Computed values

LAK on r2SCAN geometries gives an O atom (bonded to 2 In, 1 Ga and 1 Zn; to 1 In, 1 Ga and 1 Zn without the defect; 3.79 Å from the defect) at an O vacancy (charge +2; the missing O was bonded to 1 In, 1 Ga and 1 Zn; nearest metals Zn at 2.2 Å, Ga at 3.0 Å, Zn at 3.4 Å, In at 3.4 Å and Zn at 3.4 Å) in underdense amorphous InGaZnO$_{4}$ of density 5.24 g/cm³ (remark: such values missed their lab check; a learned potential made the glass; the structure isn't a minimum in HSE06; includes a lasting rearrangement of the glass) a C_Q(¹⁷O) of 2.82 MHz.